| Formula | Space group | System | Method | Remark | Result |
|---|---|---|---|---|---|
| BaAg6F12 | R-3m | (01-12) surface, ending in 2 F (out of AgF2) over Ag (out of AgF2) and 2 F | r²SCAN | - | surface energy per unit area 0.4 J/m2 |
| Ru5Pt | P-62m | (10-10) surface, ending in half a plane of RuPt over 2 Ru | r²SCAN | - | surface energy per unit area 3.3 J/m2 |
| thortveitite-type Ca2As2O7 | - | (110) surface, 2 O termination above Ca | r²SCAN | - | tensile surface stress τ averaged over in-plane directions 1.0 N/m |
| Ba7FeB6O18 | #2 | (001) surface, BO termination above BaO2, from the bulk band edges | HSE06 | - | ionisation energy 6.5 eV |
| TiHf3O8 | #121 | (112) surface, O termination above O and 2 O, from the bulk band edges | r²SCAN | - | ionisation energy 7.6 eV |
| AgCaP | #189 | Sr substituting for Ag | r2SCAN with HSE06 band edges | - | ε(1+/0) − Ev 0.15 eV; Ec − ε(1+/0) 0.01 eV |
| AuYS2 | #166 | Y-site vacancy, in the growth regime where the defect forms most readily | r2SCAN+rVV10 with HSE06 band edges | further charges may be stable | defect formation enthalpy with the Fermi energy at midgap 2.19 eV |
| C4H8Cl2NpO3 | #15 | (11-1) surface, Cl (out of HCl) termination above H, H (out of HCl) and H | r2SCAN+rVV10 | - | occupied surface-state energy referenced to the valence band top 0.36 eV; tensile surface stress τ averaged over in-plane directions -0.1 N/m |
| La2TiO5 | Pnma | - | r²SCAN | - | first-neighbor distance r(Ti–O) 1.78 Å; first-neighbor distance r(La–O) 2.38 Å |
| Ruddlesden-Popper Zn2K3F7 | - | (101) surface, half a plane of K termination above F, K and F, from the bulk band edges | r²SCAN | - | electron affinity (EA) 0.9 eV |
| pyrochlore V2Lu2O7 | - | - | r2SCAN+U | - | average volume per atom 11 Å3/atom |
| SnSb2Se5 | #1 | - | r2SCAN+rVV10 | - | energy per unit area required to peel a layer from the bulk 13.9 meV/Å²; E_exfoliation 85 meV per atom; ΔV_vac across the monolayer 0.35 eV |
| WO3 | #14 | Sb substituting for W | HSE06 | - | zero-phonon line energy E_ZPL for capture of an electron by the defect with charge 0 2.14 eV; lattice reorganization energy λ (e⁻ capture, initial q = 0) 1.47 eV; mean phonon energy Eph for capture of an electron by the 0 charge state 56 meV; lower limit on the Huang–Rhys factor for electron capture by a center of charge 0 26.3; classical barrier height Eb for radiationless electron capture at defect charge 0 0.08 eV |
| In2NiCa | #63 | (100) surface, In2NiCa termination above In2NiCa | r²SCAN | - | tensile surface stress τ averaged over in-plane directions 0.8 N/m |
| AlMn | #51 | (001) surface, Mn termination above 2 Al | r²SCAN | - | vertical relaxation of surface manganese (negative towards the centre of the slab) 0.07 Å |
| Au2Sr3 | #148 | neutral Au-site vacancy, Au-rich | r²SCAN | - | unrelaxed E_form 1.87 eV |
| Fe2Cu2Sr3O5Se2 | #139 | (001) surface, half a plane of Cu termination above Se | r²SCAN | - | surface energy per unit area 0.9 J/m2 |
| Ru3LaB2 | #191 | (10-10) surface, B termination above 2 Ru and, on the other side, LaRu termination above B | r²SCAN | - | surface energy γ̄ (mean of top and bottom surfaces) 2.14 J/m2; mean tensile surface stress τ (in-plane average) 1.2 N/m |
| La10Se19 | #86 | Br substituting for Se, Wyckoff position 2a (0.25, 0.25, 0.25) | HSE06 | - | ε(1+/0) − Ev 1.04 eV; Ec − ε(1+/0) 0.01 eV |
| TaSeS | #164 | - | r2SCAN+rVV10 | - | single-layer total magnetization 0.71 μB per formula unit; geometric thickness of one layer (without vdW radii) 3.21 Å; single-layer strain on separation from the parent crystal 0.0 %; d_interlayer (bulk) 6.30 Å; shortest distance between atoms in adjacent layers 3.52 Å |
| MgCuP | Pnma | Si on P's site | r2SCAN with HSE06 band edges | - | ε(0/1-) − Ev 0.01 eV; Ec − ε(0/1-) 0.48 eV |
| Sn7Co5 | #107 | (101) surface, 2 Sn termination above Co | r²SCAN | - | surface energy γ̄ (mean of top and bottom surfaces) 0.94 J/m2; mean tensile surface stress τ (in-plane average) 0.6 N/m |
| Ag2CuAsS4 | I-4 | (110) surface, ending in S over AgCu, from the bulk band edges | r²SCAN | - | electron affinity (EA) 5.6 eV |
| Sn2Ba3P4 | #14 | (100) surface, Ba (out of BaSn) termination above half a plane of P, half a plane of P, Sn, 2 Ba, Sn (out of BaSn) and P, from the bulk band edges | HSE06 | The ionisation energy lies outside the usual range, so it may be wrong | electron affinity (EA) 0.3 eV |